| Compound | Symmetry | Functional | Result |
|---|---|---|---|
| Sc3CoIr2 | #164 | r²SCAN | N(EF) with SOC 0.27 per eV per atom; SOC-corrected cohesive energy 5.78 eV atom⁻¹ |
| Ag5Au12Al2 | Immm | r²SCAN | N(EF) with SOC 0.28 per eV per atom |